Formula & Space group & Case & Method & Computed VBM–CBM gap [eV] \\
\hline
Li₇NbO₆ & R3 & under biaxial strain of -2% in the (0001) plane & DFT-PBEsol & 3.9 \\